First-principles data

Formula & Symmetry & System & Theory & Remark & Result \\
\hline
wurtzite aluminum nitride & - & B$_{\mathrm{Al}}$–Si$_{\mathrm{Al}}$ pair, charge +1, atom: N with 1 Si at 1.72 Å and 2 Al at 1.88 to 1.89 Å, 1.7 Å from the defect & PBEsol ΔSCF on r²SCAN geometries & such values missed their lab check & N 1s XPS chemical shift relative to the defect-free host 0.12 eV \\
amorphous HfO2 with 6.7 OH per nm² & - & N atom (bonded to N, and to Hf of the surface) of intact adsorbed N2O, coverage 0.84 per nm² & PBEsol ΔSCF on r²SCAN+rVV10 geometries & not checked against measurements; one small patch, and a learned potential made the glass; less sure, as electrons probably drifted into a level that the hole pulls down & N 1s binding energy shift relative to N bonded to N in gas-phase N$_2$O -1.94 eV \\
hydroxylated monoclinic ZrO2(-111), with 4.5 bridging OH per nm² & - & N atom (bonded to 2 C, and to Zr of the surface) of intact adsorbed pyridine, coverage 0.75 per nm² & PBEsol ΔSCF on r²SCAN+rVV10 geometries & not checked against measurements & core-level N 1s binding-energy shift (relative to N bonded to 2 C in gaseous pyridine) -0.12 eV \\
clean Mo(110) & - & N atom (in C6H18N3Ti; bonded to 2 C and Ti, and to Mo of the surface; one of 2 alike) of the adsorbed product of the step Ti(NMe2)4 → Ti(NMe2)3* + NMe2*, coverage 0.89 per nm² & r²SCAN ΔSCF on r²SCAN+rVV10 geometries & not checked against measurements; the product may have lower forms & ΔE$_B$(N 1s) vs. gas-phase Ti[N(CH3)2]4 (N bonded to 2 C and Ti) after adding Φ of the adsorbate-free surface to the Fermi-referenced E$_B$ 0.35 eV; initial-state part of the N 1s shift (relative to N bonded to 2 C and Ti in gaseous Ti(NMe2)4, after adding the adsorbate-free surface's work function) 2.42 eV; final-state (screening) part of the N 1s shift (relative to N bonded to 2 C and Ti in gaseous Ti(NMe2)4, after adding the adsorbate-free surface's work function) -2.07 eV \\
bare Rh(111) & - & N atom (bonded to H and 2 C, and to Rh of the surface) of intact adsorbed pyrrole, coverage 1.01 per nm² & RPBE ΔSCF on r²SCAN+rVV10 geometries & not checked against measurements & core-level N 1s binding-energy shift (relative to N bonded to H and 2 C in gaseous pyrrole, after adding the adsorbate-free surface's work function) -0.90 eV \\
bare Si(100), with buckled dimers (p(2×2)) & - & N atom (bonded to 2 C and Hf, and to Si of the surface; one of 2 alike) of intact adsorbed HfCp(NMe2)3, coverage 0.85 per nm² & HSE06 ΔSCF on r²SCAN+rVV10 geometries & not checked against measurements; partly dissociated, with a bond stretched by over 18% & N 1s BE shift with respect to N attached to 2 C and one Hf in the free CpHf(NMe2)3 molecule 1.94 eV \\
clean Al(111) & - & N atom (bonded to 3 Al of the surface) of adsorbed atomic N, coverage 0.91 per nm² & RPBE ΔSCF on r²SCAN+rVV10 geometries & not checked against measurements & N 1s BE shift from N with 3 bonded H neighbors in NH$_3$ vapor (WF of the adsorbate-free surface added) -5.95 eV \\
beta-silicon nitride & - & Al$_{\mathrm{Si}}$–V$_{\mathrm{N}}$ pair, charge +2, on the N site with 3 Si at 1.73 Å, atom: N with 2 Si at 1.72 Å and 1 Al at 1.76 Å, 1.8 Å from the defect & PBEsol ΔSCF on r²SCAN geometries & such values missed their lab check & N 1s BE shift referenced to the same crystallographic site in the pristine host 0.50 eV; N 1s XPS chemical shift vs. the mean of all nitrogen sites in the defect-free crystal 0.60 eV \\
α-cristobalite SiO$_2$(101) slab with single (Q3) silanols at a coverage of 4.9 nm⁻² & - & N atom (in C6H20HfN3O3Sn; bonded to 2 C, Sn and Hf) of the adsorbed product of the step Hf-O-H* + Sn(NMe2)4 → Hf-O-Sn(NMe2)3* + HNMe2 (earlier: HfCl4 binds at O-H and loses Cl as HCl, then H2O replaces the grafted group's Cl with OH, releasing HCl (three times)), coverage 0.61 per nm² & PBEsol ΔSCF on r²SCAN+rVV10 geometries & not checked against measurements; the product may have lower forms & N 1s binding energy shift with respect to N bound to 2 C and one Sn in gas-phase TDMASn 1.18 eV \\
wurtzite gallium(III) nitride & P6$_3$mc, hexagonal & point defect Nb$_{\mathrm{Ga}}$, charge +2, atom: N with 1 Nb at 1.95 Å and 3 Ga at 2.03 Å, 1.9 Å from the defect & PBEsol ΔSCF on r²SCAN geometries & such values missed their lab check; less sure, as charge may have moved towards the hole & N 1s XPS chemical shift relative to the defect-free host 1.18 eV \\
SiO2 on Si3N4 (model 2) & - & N atom (bonded to 3 Si at 1.75 to 1.79 Å; 1.8 Å from the defect's centre; 1.3 Å into the amorphous Si3N4 from the interface) at a Si dangling bond (backed by three N) (charge 0; spin moment 1 μB; 2.4 Å into the amorphous Si3N4 from the interface) in a stack & HSE06 ΔSCF & atoms' shifts narrowly missed their lab check; one small model of the interface; the mean of any spin-split line & N 1s core-level shift (CLS) referenced to the same atom in the defect-free cell -0.02 eV \\
bare (001) surface of C54-TiSi$_2$ & - & N atom (bonded to N, and to Si and 2 Ti of the surface; one of 2 alike) of intact adsorbed N2, coverage 0.64 per nm² & r²SCAN ΔSCF on r²SCAN+rVV10 geometries & not checked against measurements; the thin slab distorts; the surface is metastable, as it has a lower form; a bond of the surface opens & N 1s BE shift vs. N bound to N in N$_2$(g), with the adsorbate-free surface's work function added -8.03 eV; initial-state part of the N 1s XPS chemical shift relative to nitrogen bonded to one neighboring nitrogen in N$_2$ vapor (work function of the surface before adsorption added) -1.87 eV; core-hole relaxation part of the work-function-corrected ΔE$_B$(N 1s) w.r.t. N bound to a neighbouring N in gas-phase N$_2$ (adsorbate-free surface's φ added) -6.16 eV \\
Ir(111) surface with a 1/4 ML (2×2) oxygen overlayer in fcc hollow sites & - & N atom (in C6H19N3Si; bonded to 2 C and Si, and to Ir of the surface) of reacted SiH(NMe2)3 (rearranged), coverage 0.98 per nm² & PBEsol ΔSCF on r²SCAN+rVV10 geometries & not checked against measurements; other products may be lower & E$_B$(N 1s) + Φ(adsorbate-free surface) − E$_B$(N 1s, N bonded to 2 C and Si in gas-phase SiH(NMe2)3) 1.30 eV \\
Ru(0001), with a full layer of H in fcc hollows & - & N atom (in C7H20NSi, which has no bond to the surface; bonded to H, 2 C and Si) of reacted SiMe3(NEt2) (turned into C7H20NSi (with H from the slab, with no bond to the surface)), coverage 0.99 per nm² & r²SCAN ΔSCF on r²SCAN+rVV10 geometries & not checked against measurements; other products may be lower; the hole is probably overscreened in this small cell; a charge-transfer final state, so the main line may lie higher & core-level N 1s binding-energy shift (relative to N bonded to 2 C and Si in gaseous SiMe3(NEt2), after adding the adsorbate-free surface's work function) 3.38 eV; final-state (screening) part of the N 1s shift (relative to N bonded to 2 C and Si in gaseous SiMe3(NEt2), after adding the adsorbate-free surface's work function) -1.78 eV \\
IGZO & P2/m, monoclinic & N$_{\mathrm{O}}$–W$_{\mathrm{In}}$ pair, Ga and Zn ordered in rows, charge +2, on the In site with 6 O at 2.17 to 2.23 Å and the O site with 1 Ga at 1.94 Å and 3 In at 2.21 to 2.23 Å, atom: N with 1 W at 1.80 Å, 1 Ga at 2.05 Å and 2 In at 2.41 to 2.42 Å, part of the defect & r²SCAN ΔSCF & such values missed their lab check & N 1s XPS chemical shift vs. N on the O site (q = -1) 2.18 eV; N 1s initial-state CLS vs. N_O (q = -1) 2.38 eV; final-state contribution to the N 1s core-level shift relative to N on the O site in charge state -1 -0.20 eV \\
β-Ga2O3 & C2/m & N on O's site next to interstitial H, charge 0, on the O site with 3 Ga at 1.84 to 1.94 Å, atom: N with 1 H at 1.03 Å and 3 Ga at 1.88 to 1.96 Å, part of the defect & r²SCAN ΔSCF & such values missed their lab check & N 1s XPS chemical shift vs. N on the O site (q = -1) 1.74 eV; N 1s initial-state CLS vs. N_O (q = -1) 1.26 eV; final-state contribution to the N 1s core-level shift relative to N on the O site in charge state -1 0.48 eV \\
Si$_3$N$_4$-on-silicon system with (001) substrate orientation & - & N atom (bonded to 3 Si at 1.71 to 1.76 Å; 2.6 Å from the defect's centre; 0.1 Å into the amorphous Si3N4 from the interface) at an N dangling bond (backed by two Si) with O in place of the N (charge 0; 0.6 Å into the amorphous Si3N4 from the interface) in a stack & HSE06 ΔSCF & atoms' shifts narrowly missed their lab check; one small model of the interface & ΔBE(N 1s) vs. the interior mean of defect-free amorphous Si$_3$N$_4$ -0.34 eV \\
clean (110) surface of RuAl & - & N atom (bonded to H and 2 C, and to Al of the surface) of intact adsorbed pyrrole, coverage 1.00 per nm² & RPBE ΔSCF on r²SCAN+rVV10 geometries & not checked against measurements & core-level N 1s binding-energy shift (relative to N bonded to H and 2 C in gaseous pyrrole, after adding the adsorbate-free surface's work function) -1.87 eV \\
Si$_3$N$_4$/Al$_{0.25}$Ga$_{0.75}$N (polar faces) & - & N atom (bonded to 2 Al at 1.89 to 1.92 Å and 2 Ga at 1.94 to 1.96 Å; 1.9 Å from the defect's centre; 1.3 Å into the Al0.25Ga0.75N from the interface at the metal face (0001) of Al0.25Ga0.75N) at an Al dangling bond (backed by three N) (charge 0; spin moment 1 μB; 0.7 Å into the Al0.25Ga0.75N from the interface at the metal face (0001) of Al0.25Ga0.75N) in a stack & r²SCAN ΔSCF on HSE06 geometries & atoms' shifts narrowly missed their lab check; one small model of the interface; the mean of any spin-split line & E$_B$(N 1s) − ⟨E$_B$⟩(N 1s inside defect-free Al$_{0.25}$Ga$_{0.75}$N) -0.17 eV \\
O-terminated TiN(111) (1 ML of O on the sites of the next N layer, with H on one third of the O atoms) & - & N atom (in C5H9N2, which has no bond to the surface; bonded to 3 C; one of 2 alike) of reacted 1,3-dimethylimidazol-2-ylidene (turned into C5H9N2 (with H from the slab, with no bond to the surface)), coverage 1.08 per nm² & RPBE ΔSCF on r²SCAN+rVV10 geometries & not checked against measurements; an idealized termination; other products may be lower; the hole is probably overscreened in this small cell; a charge-transfer final state, so the main line may lie higher & core-level N 1s binding-energy shift (relative to N bonded to 3 C in gaseous IMe, after adding the adsorbate-free surface's work function) -0.57 eV \\
amorphous Al$_2$O$_3$ with 7.2 OH groups/nm² & - & N atom (bonded to 2 C and Mo; accepting an H bond from O; one of 2 alike) of intact adsorbed Mo(NMe2)4, coverage 0.90 per nm² & r²SCAN ΔSCF on r²SCAN+rVV10 geometries & not checked against measurements; one small patch, and a learned potential made the glass; the surface is metastable, as it has a lower form; at best metastable, as a reacted form is lower & core-level N 1s binding-energy shift (relative to N bonded to 2 C and Mo in gaseous Mo(NMe2)4) 0.31 eV; initial-state part of the N 1s shift (relative to N bonded to 2 C and Mo in gaseous Mo(NMe2)4) 1.05 eV; final-state (screening) part of the N 1s shift (relative to N bonded to 2 C and Mo in gaseous Mo(NMe2)4) -0.74 eV \\
SiO$_2$/GaN (polar faces) & - & N atom (bonded to 4 Ga at 1.90 to 2.01 Å; 5.2 Å from the defect's centre; 0.7 Å into the GaN from the interface at the N face (000-1) of GaN) at an N vacancy (charge -1; 5.9 Å into the GaN from the interface at the N face (000-1) of GaN) in a stack & PBEsol ΔSCF on HSE06 geometries & atoms' shifts narrowly missed their lab check; one small model of the interface & N 1s core-level shift (CLS) referenced to the same atom in the defect-free cell -0.32 eV; initial-state N 1s binding energy shift relative to the same atom in the defect-free structure -0.31 eV; final-state contribution to the N 1s core-level shift relative to the same atom without the defect -0.01 eV \\
uncovered (111) face of CoSi$_2$ with a terminal silicon–cobalt–silicon trilayer & - & N atom (in C8H21N2Si; bonded to H, C and Si, and to Si of the surface) of reacted SiH2(NHtBu)2 (split into C8H21N2Si (on Co and Si) and H (on Co and Si)), coverage 0.91 per nm² & r²SCAN ΔSCF on r²SCAN+rVV10 geometries & not checked against measurements; other products may be lower & core-level N 1s binding-energy shift (relative to N bonded to H, C and Si in gaseous SiH2(NHtBu)2, after adding the adsorbate-free surface's work function) 0.55 eV; initial-state part of the N 1s shift (relative to N bonded to H, C and Si in gaseous SiH2(NHtBu)2, after adding the adsorbate-free surface's work function) 3.20 eV; final-state (screening) part of the N 1s shift (relative to N bonded to H, C and Si in gaseous SiH2(NHtBu)2, after adding the adsorbate-free surface's work function) -2.65 eV \\